First-principles data

* Mg2In2Bi (P-1): r2SCAN+rVV10 ΔE_f -0.06 eV/atom
* Li4PmTb3Te8 (R-3m): r2SCAN+rVV10 ΔE_f -1.53 eV/atom
* C13H14O5 (P21): r2SCAN+rVV10 ΔE_f -0.32 eV/atom
* Cu4InGa (C2/m): r²SCAN ΔE_f -0.01 eV/atom
* La3Cu4Ge4 (Immm): r²SCAN ΔE_f -0.63 eV/atom
* Cu3Te2 (P21/m): r²SCAN ΔE_f -0.06 eV/atom
* Ra2SrUO6 (P21/c): r²SCAN ΔE_f -3.29 eV/atom
* Cr2Rh3Zn (Pmmm): r²SCAN ΔE_f -0.23 eV/atom